DFT results

crystal	symmetry	system	method	remark	result
P4N3Cl11	R3	O atom occupying a N lattice site (O_N), 1 in 6	HSE06	doubtful: it relaxed to a cell whose proportions differ from the given one's by over 8%	theoretical largest gap near EF 2.123 eV; theoretical E_gap (HOMO-LUMO) 2.123 eV; total magnetization of the cell 1 μ_B; maximum local spin moment 0.213 μ_B
Al3PAsSb	P3m1	-	LDA	-	theoretical largest gap near EF 0.471 eV; theoretical E_gap (HOMO-LUMO) 0.471 eV